## ClO28Re7Sr4 (P2, No. 3)
DFT-r2SCAN results
electronic contribution to the dielectric constant: 2.38
frequency of the lowest-lying optic mode at the zone centre: 23 cm-1
maximum phonon frequency ω_max at Γ (with NAC): 1030 cm-1

## AlNaO8Si3 (P-4, No. 81)
DFT-r2SCAN results
electronic contribution to the dielectric constant: 2.24
minimum optical vibrational frequency: 62 cm-1
maximum phonon frequency ω_max at Γ (with NAC): 1173 cm-1
Pekar factor 1/ε_∞ − 1/ε_0: 0.231

## F6HfZn (R-3, No. 148)
DFT-r2SCAN results
electronic contribution to the dielectric constant: 2.20
frequency of the lowest-lying optic mode at the zone centre: 90 cm-1
maximum phonon frequency ω_max at Γ (with NAC): 652 cm-1

## BaCs4I6 (C2/m, No. 12)
DFT-r2SCAN results
electronic contribution to the dielectric constant: 2.69

## AlCl3 (C2/m, No. 12)
DFT-r2SCAN results
electronic contribution to the dielectric constant: 2.99

## Bi2O8SbTa (P-1, No. 2)
DFT-HSE06 results
electronic contribution to the dielectric constant: 4.78
frequency of the lowest-lying optic mode at the zone centre: 65 cm-1
maximum phonon frequency ω_max at Γ (with NAC): 870 cm-1

## Cl4Zr (Imma, No. 74)
DFT-r2SCAN results
electronic contribution to the dielectric constant: 3.31

## NOP (Cc, No. 9)
DFT-HSE06 results
electronic contribution to the dielectric constant: 2.91
frequency of the lowest-lying optic mode at the zone centre: 213 cm-1
maximum phonon frequency ω_max at Γ (with NAC): 1520 cm-1